Calculated properties

DFT-PBE predicts that Al5In3P4As4 (P1) has an E_form of -0.42 eV atom⁻¹.
DFT-PBE predicts that LuNi2Ge2 (I4/mmm) has an E_form of -0.62 eV atom⁻¹.
r2SCAN+D3(BJ) gives Ta3MoSe8 (Cm) an E_form of -0.87 eV atom⁻¹.
DFT-PBEsol gives In2S3 (R-3c) an E_form of -0.59 eV atom⁻¹. Measurements on In2S3 (I41/amd) find a formation enthalpy of -0.7375 eV/atom (298 K).
DFT-PBEsol predicts that MgLuYAl (F-43m) has an E_form of -0.27 eV atom⁻¹.
PET-OMAD-S+D3(BJ) (machine-learned potential) predicts that ZnHgTe2 (R3m) has an E_form of -0.16 eV atom⁻¹.
MACE-MPA-0+D3(BJ) (machine-learned potential) gives a two-dimensional crystal of InGaSe2 (R3m) (1 layer) an E_form of -0.47 eV atom⁻¹.
DFT-r2SCAN gives Zr4Al2SbP (Pm) (remark: doubtful: it includes the strain energy of another functional's geometry) an E_form of -0.79 eV atom⁻¹.
rVV10 predicts that Ge4SeS3 (R3m) has an E_form of -0.37 eV atom⁻¹.
DFT-r2SCAN predicts that ScBiO2Se (Cmcm) (remark: doubtful: it includes the strain energy of another functional's geometry) has an E_form of -2.09 eV atom⁻¹.
DFT-PBEsol predicts that Fe5Pt3Ni4 (Pm) has an E_form of -0.12 eV atom⁻¹.
DFT-PBEsol gives MgCdZnO3 (C2/m) an E_form of -1.70 eV atom⁻¹.